Compound & Space group & System & Method & Result \\
\hline
PtSeS & F-43m, cubic & - & r²SCAN+rVV10 & V/N 22 Å3/atom \\
Cu$_{2}$V$_{2}$O$_{7}$ (copper vanadium oxide) & P2$_{1}$/c, monoclinic & gap: own, wavelength: 193, period: 100, width: 30, height: 150 & Meep, on r²SCAN+U & wire-grid PER at 193 nm 25.2 dB; wire-grid polarizer transmittance at 193 nm 28 % \\